First-principles data

| Formula | Symmetry | Case | Method | Remark | E_surf [J/m²] |
|---|---|---|---|---|---|
| Cu8P | I4/mmm | (100) surface, 7.6 Å film | HSE06 | doubtful: it includes the strain energy of another functional's geometry | 1.3 |
| TaPd₅Al₄ | P4/mmm | (101) slab, 11.6 Å thick | HSE12s | doubtful: it includes the strain energy of another functional's geometry | 1.9 |
| RbK₂P | Fm-3m | (110) slab, 8.4 Å thick | r2SCAN | - | 0.4 |
| Zr6CuTe2 | P-62m | (10-10) surface, 13.1 Å film | r2SCAN | - | 1.4 |